transition-state theory on HSE06-D3(BJ)//r2SCAN+rVV10 predicts that tricarbonyl(trimethylenemethane)ruthenium adsorbed on a full inhibitor layer of phenylphosphonic acid (bound by PhPO3H2 + OH* → PC6H6O3* + H2O; 3.4 per nm²) on amorphous SiO2 with 4.1 OH per nm² (1.45 nm² cell, gas at 10 Pa) (remark: not checked against measurements; one patch of a glass that a learned potential made; the slab has a lower form; with estimated vibrations) has a log10 of the equilibrium fractional coverage by the intact molecule at 250 °C, ignoring reactions of -8.7.